Simulation summary

HF oxidative addition at Rh(Me-amd)(CO) forming RhH(Me-amd)F(CO) in the gas phase, Me-amd: N,N'-dimethylacetamidinate by transition-state theory with Eckart tunneling on PBE0-D3(BJ)//ωB97X-D3(BJ) (remark: the same calculation in ωB97M-V missed its lab check on rates; may be far slower at low pressure) => base-10 logarithm of the limiting high-pressure rate constant k_∞ in cm³ molecule⁻¹ s⁻¹ at 100 °C -14.6, base-10 logarithm of the limiting high-pressure rate constant k_∞ in cm³ molecule⁻¹ s⁻¹ at 200 °C -14.4, base-10 logarithm of the limiting high-pressure rate constant k_∞ in cm³ molecule⁻¹ s⁻¹ at 300 °C -14.1, base-10 logarithm of the limiting high-pressure rate constant k_∞ in cm³ molecule⁻¹ s⁻¹ at 400 °C -14.0
protonolysis reaction SiH(CH₃)₂(NH₂)(g) + NH₃(g) → SiH(CH₃)(NH₂)₂(g) + CH₄(g) by transition-state theory with Eckart tunneling on PW6B95-D3(BJ)//ωB97X-D3(BJ) (remark: the same calculation in ωB97M-V missed its lab check on rates) => base-10 logarithm of the limiting high-pressure rate constant k_∞ in cm³ molecule⁻¹ s⁻¹ at 100 °C -39.2, base-10 logarithm of the limiting high-pressure rate constant k_∞ in cm³ molecule⁻¹ s⁻¹ at 200 °C -33.9, base-10 logarithm of the limiting high-pressure rate constant k_∞ in cm³ molecule⁻¹ s⁻¹ at 300 °C -30.4, base-10 logarithm of the limiting high-pressure rate constant k_∞ in cm³ molecule⁻¹ s⁻¹ at 400 °C -27.9